Calculated properties

We ran ωB97X-D3(BJ) on gaseous GaMe2(AsH3)⁺ (singlet, cation of: (arsine)dimethylgallium) and found that its ZPE correction is 2.649 eV.

We ran DFT (PBEsol) on the band of the bend of CH bonded to two C and Hf (mixed with the rock of CH3 bonded to N; the 2nd highest in wavenumber of 6 such; one mode per cell) at the reacting site after the step Si-H* + HfCp(NMe2)3 → Si-Hf(C5H5)(NMe2)2* + HNMe2 on H-passivated Si(100)-2×1 surface made up of H–Si–Si–H dimers (simulation cell of 1.2 nm²) (remark: not checked against measurements; the product may have lower forms) and found that its IR intensity per cell from the dynamic dipole normal to the surface is 0.0 km/mol.

We ran DD-PBE0 on Cl on O's site in amorphous In-Ga-Zn oxide (In:Ga:Zn = 1:1:4) (at an O site originally bonded to Zn at 1.94 Å, Zn at 1.99 Å, Zn at 2.01 Å, Zn at 2.02 Å, Fermi level at the conduction band minimum, against ½Cl2 and ½O2) (remark: a learned potential made the glass; not checked against measurements; one site in one model; may include the glass's own relaxation) and found that its formation energy of the defect in the +1 charge state is 1.15 eV and its formation energy of the defect in the -1 charge state is 2.20 eV.

We ran HSE06 at r2SCAN's lattice on the Al_Si-S_O associate in quartz (SiO2) (P3_221) (charge 0, C1 symmetry, atom: the defect's Al, with 3 O and 1 S as neighbours) and found that its Einstein frequency along the stiffest axis (all other atoms fixed) is 643 cm-1.

When AlCpI2 adsorbed on Al/Rh-terminated RhAl(110) is calculated with optB88-vdW//rev-vdW-DF2 (remark: the same calculation in rev-vdW-DF2 missed its lab check; some starts fell apart, so it may be short-lived), the energy of adsorption (negative = exothermic) is -2.97 eV and the formation energy (reference phases: Al(s), CH4(g), HI(g), H2(g)) is 0.72 eV.

When MoO2Cl2 adsorbed on a full inhibitor layer of thiophene (bound by thiophene → C4H3S* + ½ H2; 3.9 per nm²) on bare (100) face of TiN (supercell area of 1.78 nm²) is calculated with r2SCAN+rVV10, the shortest Mo–S distance between the molecule and an inhibitor (Mo in the molecule, S in the inhibitor) is 2.64 Å, the shortest oxygen–titanium distance, from the molecule to the surface is 1.81 Å, the vertical distance of the precursor's Mo above the undisturbed layer's highest heavy atom is -0.8 Å and the total Bader charge of the adsorbed molecule is -0.71 e.

When shear displacement of 1/2[1-10] across the (111) slip plane in ZnSe (F-43m) (on the shuffle plane, electron density ne = 10×10²⁰ /cm³ (free carriers)) is calculated with DFT (r2SCAN) (remark: not checked against measurements), the unstable stacking energy, atoms relaxed laterally as well as along the fault normal is 579 mJ/m² and the position of the unstable stacking fault as a fraction of the slip vector (normal and lateral relaxation) is 0.5.

When Si-O cleavage by aqueous HO2⁻ (O-O bond preserved) in a Si(OH)F2-OSiH3 cluster representing SiO2 (3 added explicit waters, c(etchant) = 1 mol/L, along the associative path) is calculated with ωB97M-V/SMD//B3LYP-D4 (remark: this method missed its lab check; the change with temperature is unreliable), the overall free-energy barrier ΔG‡ (80 °C, largest climb from the reactants or any earlier minimum, even an off-pathway one) is 86.8 kJ/mol and the log₁₀(k_TST/s⁻¹) per bond (80 °C, [etchant] = 1 M) is 0.0.

We ran harmonic transition-state theory on RPBE//rev-vdW-DF2 on the reaction Ru(EtCp)(dmpd)* → Ru(dmpd)* + (EtCp)* on Ru(0001) (dmpd: 2,4-dimethylpentadienyl) (remark: a lower path, on which other bonds change too, may exist; DFT didn't follow the whole path; the saddle is mainly another motion than the bond's breaking) and found that its log10 kb (s⁻¹ per site, unit coverages) at 300 °C is -9.0 and its log10 of the reactive sticking coefficient at 300 °C is -20.1.

When the Ta_B defect in h-BN (P6_3/mmc) is calculated with r2SCAN+rVV10 with HSE06 band edges, the highest stable charge state is 2 e.

When free-standing wz-ZnO(11-20) (bulk space group P6_3mc, thickness of 10 cation layers) (1 O replaced by 2 F apiece on each surface per 29 Å² cell) is calculated with r2SCAN+rVV10 (remark: not checked against measurements), the surface stress component parallel to the 5.20 Å lattice vector (positive = tensile) is -0.14 N/m, the in-plane surface stress normal to the 5.20 Å lattice vector (positive = tensile) is -0.20 N/m and the absolute shear surface stress along the 5.20 Å lattice vector is 0.02 N/m.

When MoO(NH2)Cl2* → MoO(HCl)(NH)Cl* on the Mo/N-terminated β-Mo2N(001) surface is calculated with rev-vdW-DF2, the breaking N-H bond distance at the TS is 1.55 Å, the r(Cl···H) of the newly forming bond in the transition structure is 1.43 Å, the abs(ν_imag) at the TS, rigid slab is 418 cm-1, the total net Bader charge of the adsorbed species in the TS geometry is -1.07 e and the ΔE_ZPE‡ for the forward reaction is -0.20 eV.

When an In atom (neighbours O at 2.05, 2.13, 2.14, 2.25, 2.36 and 2.41 Å; nearest metal Zn at 2.92 Å) in indium zinc oxide (amorphous, 1 In per 1 Zn) (sample 1, generated by quenching, no defect introduced) is calculated with HSE06 ΔSCF on r2SCAN geometries (remark: not checked against measurements; a learned potential made the glass), the In 3d core-level binding energy shift relative to the In average in the defect-free film is -0.18 eV.

We ran DFT (r2SCAN) on an H atom (neighbours Ga at 1.53 Å (which has 3 O); nearest O at 2.23 and 2.44 Å) at an O vacancy holding one H (charge +1; as H on metal; the missing O was bonded to 3 Ga; nearest metals Ga at 2.0 Å, Ga at 2.2 Å, Ga at 2.7 Å, Ga at 3.0 Å and Ga at 3.3 Å) in indium gallium oxide (amorphous, 1 In per 5 Ga) (remark: such values missed their lab check, which had only other elements; a learned potential made the glass; includes a lasting rearrangement of the glass) and found that its ²H quadrupole coupling C_Q (eQV_zz/h) is 0.077 MHz and its asymmetry parameter of the nuclear quadrupole interaction is 0.17.

When an O vacancy near the interface of orthorhombic Hf0.5Zr0.5O2(100) on amorphous SiO2 (1.8 Å into the orthorhombic Hf0.5Zr0.5O2 from interface 2, at a site bonded to 1 Hf + 2 Zr) is calculated with HISS (remark: one site in one model; the same calculation in HSE06 missed its lab check), the effective correlation energy U_eff at charge state 0 is 1.12 eV and the effective correlation energy U_eff at charge state -1 is -0.07 eV.

When Mg at the Σ5 CSL twist boundary on the (001) plane of fcc Cu (substitutional at Cu site, 3.13 solute atoms/nm²) is calculated with LAK + Landauer transport (remark: the same calculation in r2SCAN missed its lab check on pure metals' clean boundaries; may not be converged), the impurity-induced excess boundary resistance (resistance × area) is 0.026 fΩ m², the resistance–area product (RA) is 0.182 fΩ m², the mean probability of electron backscattering at the interface is 16.7 % and the area-normalised Landauer conductance, G/A is 0.9193 ×10¹⁵ S/m².

When a Ga atom (bonded to 4 O; 3.87 Å from the defect) at an O vacancy (charge 0; the missing O was bonded to 4 Ga; nearest metals Ga at 1.5 Å, Ga at 1.8 Å, Ga at 2.3 Å, Ga at 2.3 Å and Ga at 3.4 Å) in amorphous Ga2O3 is calculated with DFT (r2SCAN) (remark: such values missed their lab check; a learned potential made the glass), the nuclear quadrupole coupling constant C_Q of ⁷¹Ga is 13.7 MHz and the asymmetry parameter of the nuclear quadrupole interaction is 0.66.

We ran scalar-relativistic r2SCAN on an isolated pair of neutral V and As atoms (lowest electronic state found) and found that its E_HOMO at R = 0.6 Å is -4.77 eV, its E_HOMO at R = 0.7 Å is -4.83 eV, its E_HOMO at R = 0.8 Å is -4.68 eV, its E_HOMO at R = 0.9 Å is -3.12 eV, its E_HOMO at R = 1 Å is -3.69 eV and its E_HOMO at R = 1.1 Å is -3.32 eV.

When the band of the umbrella of GeH3 bonded to Ge (one mode per cell) at the reacting site after the step GeH4(g) → GeH3* + H* (at two bonded surface atoms (bare Ge and bare Ge)) on otherwise H-covered Ge(110) (1.4 nm² cell) is calculated with rev-vdW-DF2 (remark: the product may have lower forms), the ω_harm is 739 cm-1.

When gaseous Ge(OEt)3 (name: triethoxogermanium) is calculated with ωB97X-D3(BJ), the Hirshfeld charge on Ge is 0.47 e, the Hirshfeld charge on each ethoxo ligand is -0.16 e, the Hirshfeld spin on Ge is 0.60 and the Hirshfeld spin population on each ethoxo ligand is 0.13.

We ran rev-vdW-DF2//r2SCAN+rVV10 on the reaction Li(NH3)* + F* → Li vacancy + LiF(NH3)(g) at a top Li atom (originally bonded to 5 F) on (100) facet of LiF (cell area 1.18 nm²) (remark: not checked against measurements) and found that its energy to desorb the etch product is 3.26 eV.

We ran transition-state theory with Eckart tunneling on ωB97M-V//ωB97X-D3(BJ) on the gas-phase reaction between MoO2Br2 and SiH4 yielding the addition product Mo(SiH3O)(OH)Br2 (remark: not checked against measurements; needs a change of spin, so may be far slower; may be far slower at low pressure; a path in another spin may be far faster) and found that its log10 of the per-collision reaction probability for the singlet pathway at 100 °C in the high-pressure limit is -29.2, its log10 of the per-collision reaction probability for the singlet pathway at 200 °C in the high-pressure limit is -24.1, its log10 of the per-collision reaction probability for the singlet pathway at 300 °C in the high-pressure limit is -20.7 and its log10 of the per-collision reaction probability for the singlet pathway at 400 °C in the high-pressure limit is -18.3.

When PtCl2(CO) dissociation into PtCl2 and CO on the Si-terminated (011) surface of PtSi (lattice axes b < a < c) is calculated with harmonic transition-state theory on optB88-vdW//rev-vdW-DF2 (remark: the same calculation in rev-vdW-DF2 missed its lab check on barriers), the log₁₀ of the forward rate constant kf (s⁻¹) at 200 °C is 2.1, the log₁₀ of the forward rate constant kf (s⁻¹) at 300 °C is 4.3, the log₁₀ of the forward rate constant kf (s⁻¹) at 400 °C is 5.8 and the log10 kb (s⁻¹ per site, unit coverages) at 300 °C is 7.6.

When the gas-phase oxygen transfer PtCl2(CO) + N2O → PtOCl2(CO) + N2 is calculated with ωB97X-D3(BJ), the transition-state entropy at 298 K and 1 bar (relative to the separated reactants, triplet path, step 1 of 2) is -123.4 J/(mol K) and the zero-point contribution to the transition-state enthalpy (relative to the separated reactants, triplet path, step 1 of 2) is -7.7 kJ/mol.